* MnPS<sub>3</sub> (C2/m, #12), 2D form, 2-layer: r2SCAN+rVV10 (remark: not the ground state) cleaving energy 0.27 J m⁻²
* ordered Hf<sub>0.5</sub>Ti<sub>0.5</sub>O<sub>2</sub> (Pmc2<sub>1</sub>, #26), neutral Cu at an interstitial site, 24-site supercell: PBEsol (remark: doubtful: the moment doesn't fit the electron count, so bands are partly filled on this k-mesh) net spin magnetization integrated over the cell 0.778 Bohr magnetons, maximum spin magnetic moment on a single atom 0.132 Bohr magnetons